Simulation summary

Crystal  Symmetry  Theory  Splitting of the top two valence bands [eV]
C18F16  No. 2  r²SCAN+rVV10  0.23
Ru2TiSi  No. 225  r2SCAN meta-GGA  0.00
Cs2AcBiS4  P2/m  r²SCAN+rVV10  0.42
Na3Sr3Bi2Sb  No. 189  r²SCAN+rVV10  0.07